First-principles data

| crystal | system | functional | remark | result |
|---|---|---|---|---|
| fluorinated MgO(111), with 13.1 F per nm² | top Mg atom (originally bonded to 3 O and 3 F) carrying 1 Cl (the surface has 1 F fewer), 1.22 nm² supercell | r2SCAN+rVV10 | - | Bader charge of the Mg atom 1.75 e; Δz(Mg), outward positive 0.02 angstrom; length of the shortest bond between Mg and a surface atom 1.97 angstrom; residual coordination number of the Mg atom to the surface 5 |
| (110) facet of MgF₂ | top Mg atom (originally bonded to 5 F) carrying 2 acnac (the surface has 2 F fewer; acnac = 4-iminopent-2-en-2-olate), 1.58 nm² supercell | r2SCAN+rVV10 | a state may be metastable | Bader charge of the Mg atom 1.78 e; summed ligand Bader charge -1.71 e; Δz(Mg), outward positive 0.20 angstrom; length of the shortest bond between Mg and a surface atom 1.97 angstrom; residual coordination number of the Mg atom to the surface 4 |